First-principles data

reaction N2H4* → 2 NH2* on Ru(0001) precovered with 3.1 Me-amd per nm², 1.59 nm² cell, Me-amd: N,N'-dimethylacetamidinate by optB88-vdW//rev-vdW-DF2 (remark: not checked against measurements) → reaction energy (each species adsorbed separately) -2.10 eV
adsorbed CH₃C(CH₃)N → adsorbed CH₃C(CH₂)N + adsorbed H on η2-CuAl(001) with Al/Cu termination, lattice axes labelled so that b < c < a by RPBE//rev-vdW-DF2 (remark: not checked against measurements) → reaction energy (each species adsorbed separately) 0.28 eV
silicon (100)-(2×1) with a single fluorine on each dimer atom, etch step F(g) → F (on its neighbour Si), with none of the surface's bonds parted (the first reaction of F• near the C-Si back bond of (*Si)2(*SiF)CF; C in place of the reacting Si atom), 1.18 nm² surface cell by HSE06-D3(BJ)//r2SCAN+rVV10 (remark: not checked against measurements; a structure isn't fully relaxed; its electronic state is in doubt) → reaction energy (from the separated reactants to the product) -3.19 eV
CH₃C(CH₂)NCHCHN_ads → CH₂C(CH₂)NCHCHN_ads + H_ads on aluminum-terminated NiAl(100) by optB88-vdW//rev-vdW-DF2 (remark: not checked against measurements) → reaction energy (each species adsorbed separately) -0.46 eV
bond scission in MoO₂(HBr)(NH)Br* to give MoO₂(NH)Br* and HBr* on a β-Mo₂N(001) slab terminated by Mo and N atoms by RPBE//rev-vdW-DF2 (remark: this method puts whole depositions too far uphill; the program warned about an electronic state) → reaction energy (each species adsorbed separately) -0.03 eV
SiBr₃CH₃* → SiBr₃* + CH₃* on TiSi(210) (Si-term., b < c < a) by RPBE//rev-vdW-DF2 (remark: not checked against measurements) → reaction energy (each species adsorbed separately) -0.27 eV
reaction HfHCpCl* → HfCpCl* + H* on Hf/N-terminated HfN(100) by r2SCAN+rVV10//rev-vdW-DF2 (remark: this method puts whole depositions too far uphill) → reaction energy (each species adsorbed separately) 0.52 eV
Al(CH₃)* → Al* + CH₃* on Rh(100) by optB88-vdW//rev-vdW-DF2 (remark: this method puts whole depositions too far uphill) → reaction energy (each species adsorbed separately) 0.31 eV
α-quartz SiO₂(0001) with 9.7 geminal OH groups per nm², etch step (*O)2SiF(OH) + HF(g) + NH3(g) → (*O)SiF2(OH) + *OH + NH3(g) (HF breaking the Si-O back bond, with NH3 as the proton's relay), 1.44 nm² surface cell by r2SCAN+rVV10 (remark: not checked against measurements) → reaction energy (from the separated reactants to the separated products) -0.40 eV, reaction energy (from the separated reactants to the adsorbed products, before desorption) -0.54 eV, desorption energy of the gaseous product 0.14 eV
the reaction SiBr3N(CH3)2* → SiBr2N(CH3)2* + Br* on Si-terminated Mo5Si3(110) by r2SCAN+rVV10//rev-vdW-DF2 (remark: not checked against measurements) → reaction energy (each species adsorbed separately) -1.86 eV
Ge(111) terminated with one H per outermost Ge atom, etch step (*Ge)SiCl3 + H(g) → *Ge• + SiHCl3(g) (H• breaking the last Si-Ge back bond, from the Si side), 1.25 nm² surface cell by HSE06-D3(BJ)//r2SCAN+rVV10 with a ωB97M-V cluster correction (remark: not checked against measurements) → reaction energy (from the separated reactants to the separated products) -0.90 eV, reaction energy (from the separated reactants to the adsorbed products, before desorption) -1.33 eV, desorption energy of the gaseous product 0.43 eV
formation of CH₃CHOH* and H* from CH₃CH₂OH* on the Ir(111) slab with EtCp preadsorbed at a surface density of 1.9 nm⁻², surface cell area 1.61 nm² by rev-vdW-DF2 (remark: not checked against measurements) → reaction energy (each species adsorbed separately) -0.03 eV
CH₂CCH₂* + O* → CH₂CCH* + OH* on Pt(111) by r2SCAN+rVV10//rev-vdW-DF2 (remark: not checked against measurements) → reaction energy (each species adsorbed separately) 0.07 eV
(100) facet of LiF, ligand transfer F* + Htfac → tfac* + HF (tfac = trifluoroacetylacetonate), which hands tfac to a top Li atom (originally bonded to 5 F), 1.18 nm² surface cell by rev-vdW-DF2//r2SCAN+rVV10 (remark: not checked against measurements; the ligand ends on another atom) → reaction energy (from the separated reactants to the separated products) 0.91 eV
the reaction SiH3F* → SiH2F* + H* on Si-terminated HfSi(210) (axes b < c < a) by optB88-vdW//rev-vdW-DF2 (remark: not checked against measurements) → reaction energy (each species adsorbed separately) 0.23 eV
fluorinated α-Al2O3(0001), with 15.3 F per nm², ligand transfer F* + SiFCl3 → Cl* + SiF2Cl2, which hands Cl to a top Al atom (originally bonded to 3 O and 3 F), 1.37 nm² cell by HSE06-D3(BJ)//r2SCAN+rVV10 (remark: not checked against measurements; a surface atom is also pulled from its site) → reaction energy (from the separated reactants to the adsorbed products, before desorption) 1.81 eV
β-Si3N4(0001) with 6.0 NH2 and 6.0 NH per nm², etch step (*N)2SiF2 + HCl(g) → (*N)SiClF2 + *NH (HCl breaking the Si-N back bond; once the site has reacted with 1 HF; the site also has a dative bond to *NH2), 1.50 nm² cell by HSE06-D3(BJ)//r2SCAN+rVV10 (remark: not checked against measurements; other bonds change too) → reaction energy (from the separated reactants to the product, at the best site found) -0.97 eV
reaction CHCHCHC* → CHCHC* + CH* on Al/Cu-terminated θ-CuAl₂(101) by RPBE//rev-vdW-DF2 (remark: not checked against measurements) → reaction energy (each species adsorbed separately) 0.39 eV
otherwise adsorbate-free Si₀.₅Ge₀.₅(001) 2×1 surface, epitaxially strained to Si (−2.0%), reaction SbH* → Sb* + H* (decomposition of an adsorbed fragment; the group's H moves to a surface Si atom that is two bonds from its site) bridging the two atoms of one dimer (Si and Si), 2.36 nm² surface cell by rev-vdW-DF2//r2SCAN+rVV10 (remark: not checked against measurements; one random arrangement of the alloy) → reaction energy -0.18 eV, reaction energy (to the product, at the best site found) -0.10 eV
SiCO glass without hydrogen (carbon content 9 at.%, represented by Si₄₂C₁₀O₆₄), reaction Si-C + CH3OH → Si-OCH3 + H-C of one molecule with one Si-C bond, lowest located in a site search for this bond type by rev-vdW-DF2 on r2SCAN+rVV10 geometries (remark: the same calculation in r2SCAN+rVV10 missed its lab check on reaction energies; the glass is a bond-switching model) → reaction energy (from the free gas and the empty glass, negative if favourable) -2.51 eV
CHCHCC* → C₂H₂* + C2* on Al-terminated Ni₂Al₃(101̄1) by rev-vdW-DF2 (remark: not checked against measurements) → reaction energy (each species adsorbed separately) 0.30 eV
decomposition of SiH₃CH₃* to CH₃* + SiH₃* on t-MoSi₂(112) with Si termination and a precoverage of 16.9 F/nm², surface cell area 1.24 nm² by optB88-vdW//rev-vdW-DF2 (remark: not checked against measurements; the surface itself rearranges; the layer rearranges into a higher form than its reference, and a lower one may exist; the layer has a lower arrangement that the search missed; may include a further rebuilding of the surface) → reaction energy (each species adsorbed separately) 0.91 eV
surface reaction SiCl* + H* → HCl* + Si* on the Co/Si-terminated CoSi₂(110) surface by optB88-vdW//rev-vdW-DF2 (remark: not checked against measurements) → reaction energy (each species adsorbed separately) 1.37 eV
formation of SiH₂Cl* and Cl* from SiH₂Cl₂* on the Co/Si-terminated CoSi(100) slab with CH₂CHCH₂ preadsorbed at a surface density of 3.4 nm⁻², surface cell area 1.17 nm² by RPBE//rev-vdW-DF2 (remark: not checked against measurements; the layer rearranges into a higher form than its reference, and a lower one may exist; an adsorbed state may be short-lived; it may split as it lands) → reaction energy (each species adsorbed separately) -0.43 eV